Computed values

## tetragonal Ta-Cu-Zn compound TaCuZn (No. 107)
r2SCAN results
bulk resistivity times mean free path along the axis where the product is largest: 16.0 ×10⁻¹⁶ Ω m²

## triclinic Ca2C2I (No. 2)
r2SCAN results
bulk resistivity times mean free path along the axis where the product is largest: 264 ×10⁻¹⁶ Ω m²

## tetragonal Ce-Ga compound CeGa6 (No. 125)
r2SCAN results
bulk resistivity times mean free path along the axis where the product is largest: 70.2 ×10⁻¹⁶ Ω m²

## orthorhombic ordered Ba0.5Ca2.5Mg (No. 71)
r2SCAN results
bulk resistivity times mean free path along the axis where the product is largest: 47.2 ×10⁻¹⁶ Ω m²

## CaGa3Al4 (P4/mmm)
r2SCAN results
bulk resistivity times mean free path along the axis where the product is largest: 55.0 ×10⁻¹⁶ Ω m²

## orthorhombic Sr-Ni-Rh compound Sr2Ni2Rh (No. 71)
r2SCAN results
bulk resistivity times mean free path along the axis where the product is largest: 104 ×10⁻¹⁶ Ω m²

## orthorhombic Ca-Sc-Ga compound CaScGa3 (No. 63)
r2SCAN results
bulk resistivity times mean free path along the axis where the product is largest: 45.5 ×10⁻¹⁶ Ω m²

## trigonal Ta-Mn-In compound Ta3Mn8In (No. 156)
r2SCAN results
bulk resistivity times mean free path along the axis where the product is largest: 50.5 ×10⁻¹⁶ Ω m²

## tetragonal Ca-Au-In compound Ca2Au7In (No. 115)
r2SCAN results
bulk resistivity times mean free path along the axis where the product is largest: 19.7 ×10⁻¹⁶ Ω m²

## rhombohedral Hf-Zn-Al compound Hf3Zn7Al2 (No. 166)
r2SCAN results
bulk resistivity times mean free path along the axis where the product is largest: 28.0 ×10⁻¹⁶ Ω m²
current spin polarisation P: 2 %

## tetragonal Mg-Pt-In compound Mg3Pt12In (No. 123)
r2SCAN results
bulk resistivity times mean free path along the axis where the product is largest: 12.5 ×10⁻¹⁶ Ω m²

## YbPdSb (Pnma)
r2SCAN results
bulk resistivity times mean free path along the axis where the product is largest: 26.9 ×10⁻¹⁶ Ω m²

## orthorhombic lanthanum rhodium antimonide (La2Rh4Sb3) (No. 64)
r2SCAN results
bulk resistivity times mean free path along the axis where the product is largest: 33.2 ×10⁻¹⁶ Ω m²

## Mg8ZnAl2 (Immm)
r2SCAN results
bulk resistivity times mean free path along the axis where the product is largest: 14.1 ×10⁻¹⁶ Ω m²

## MgZrAg2 (P4/mmm)
r2SCAN results
bulk resistivity times mean free path along the axis where the product is largest: 12.9 ×10⁻¹⁶ Ω m²
current spin polarisation P: -1 %

## orthorhombic Zr-Ti-Ru compound ZrTi5Ru6 (No. 71)
r2SCAN results
bulk resistivity times mean free path along the axis where the product is largest: 25.9 ×10⁻¹⁶ Ω m²